First-principles data

| Crystal | Case | Method | Remark | Result |
|---|---|---|---|---|
| Ta(NtBu)(NEt2)3 adsorbed on Si(111), with one H on each top Si atom | coverage 0.65 per nm², intact | rev-vdW-DF2//r²SCAN+rVV10 | not checked against measurements | adsorption energy, negative when adsorption is favourable -0.75 eV |
| NH3 adsorbed on Ru(0001) precovered with 0.6 cymene per nm² | 1.59 nm² cell, cymene: p-cymene | optB88-vdW//rev-vdW-DF2 | the same calculation in rev-vdW-DF2 missed its lab check on clean surfaces | surface binding energy of the adsorbate, E$_{b}$ (negative if bound) -1.02 eV |
| TDMAHf/Mo(110) adsorption system (bare surface) | coverage 0.89 per nm², intact | vdW-DF2 | the same calculation in r2SCAN+rVV10 missed its lab check | adsorption energy, negative when adsorption is favourable -1.78 eV |
| CF$_{2}$ on clean TiN(100) | coverage 0.86 per nm², intact | rev-vdW-DF2 | the same calculation in r2SCAN+rVV10 missed its lab check | adsorption energy, negative when adsorption is favourable -2.17 eV |
| O$_{3}$ adsorbed on the α-cristobalite SiO$_{2}$ (101) surface with 2.4 OSiMe3 nm⁻² and 2.4 OH nm⁻² | coverage 0.61 per nm², intact | ωB97M-V//r²SCAN+rVV10 | not checked against measurements; one of several forms of this termination; at best metastable, as a reacted form is lower in r2SCAN+rVV10 | adsorption energy, negative when adsorption is favourable -0.36 eV |
| CH$_{3}$C(CH$_{2}$)NH$_{2}$/Co(0001) | - | optB88-vdW//rev-vdW-DF2 | the same calculation in rev-vdW-DF2 missed its lab check | surface binding energy of the adsorbate, E$_{b}$ (negative if bound) -1.43 eV; ΔE$_{form}$ with CH$_{4}$, NH$_{3}$ and H$_{2}$ gases as the energy reference 1.79 eV |
| AlMe3 adsorbed on bare anatase TiO2(001) | coverage 0.78 per nm², intact | HSE06-D3//r²SCAN+rVV10 | not checked against measurements; the real surface's reconstruction is left out; counts from the monomer, though the vapour can be largely dimers; at best metastable, as a reacted form is lower in r2SCAN+rVV10; a bond of the surface opens | adsorption energy, negative when adsorption is favourable -2.73 eV |
| BuNH2 adsorbed on amorphous HfO2 with 6.7 OH per nm² | coverage 0.84 per nm², intact | HSE06-D3//r²SCAN+rVV10 | not checked against measurements; one small patch, and a learned potential made the glass | adsorption energy, negative when adsorption is favourable -1.57 eV |
| adsorbed SiHBr$_{3}$ on Si–Ti-terminated C54-TiSi$_{2}$(131) (lattice constants ordered a < b < c) | - | optB88-vdW//rev-vdW-DF2 | the same calculation in rev-vdW-DF2 missed its lab check; some starts fell apart, so it may be short-lived | surface binding energy of the adsorbate, E$_{b}$ (negative if bound) -1.29 eV; ΔE$_{form}$ with HBr, SiH$_{4}$ and H$_{2}$ gases as the energy reference -3.65 eV |
| H$_{2}$ bound to the (001) face of β-Mo$_{2}$N terminated by both molybdenum and nitrogen | - | RPBE//rev-vdW-DF2 | the same calculation in rev-vdW-DF2 missed its lab check | surface binding energy of the adsorbate, E$_{b}$ (negative if bound) -0.33 eV |
| β-Si$_{3}$N$_{4}$(0001) with 6.0 F and 6.0 NH per nm² and adsorbed CHF$_{3}$ | coverage 0.67 per nm², intact | r²SCAN+rVV10 | not checked against measurements | adsorption energy, negative when adsorption is favourable -0.35 eV |
| H$_{2}$ adsorbed on Rh(111) with an O precoverage of 9.9 nm⁻² | 1.01 nm² cell | optB88-vdW//rev-vdW-DF2 | the same calculation in rev-vdW-DF2 missed its lab check on clean surfaces; the search may have missed a lower arrangement of the layer | surface binding energy of the adsorbate, E$_{b}$ (negative if bound) -0.10 eV |